{"compound": "TiGe2 on diamond(111)", "method": "r²SCAN", "γ_int [J m-2]": 1.85}
{"compound": "zirconium disilicide/silicon(110) Schottky contact, with Ca segregation", "method": "r²SCAN", "γ_int [J m-2]": 0.83}
{"compound": "gold/cadmium sulfide (0001) Schottky contact", "method": "r²SCAN", "γ_int [J m-2]": 0.51}
{"compound": "Ta2AlC/diamond(111) Schottky contact", "method": "r²SCAN", "γ_int [J m-2]": 2.62}